DFT results

| Crystal | Case | Functional | Remark | Gibbs energy of reaction at 25 °C [kJ/mol] |
|---|---|---|---|---|
| conversion of HBr and InCl<sub>2</sub>(NH<sub>2</sub>)(H<sub>2</sub>O) to NH<sub>3</sub> and InBrCl<sub>2</sub>(H<sub>2</sub>O) in an aqueous medium | 1 M undissociated species in pure water, implicit solvent only | PBE0-D3(BJ)/SMD//B3LYP-D4 | checked against only a few measurements | -53.5 |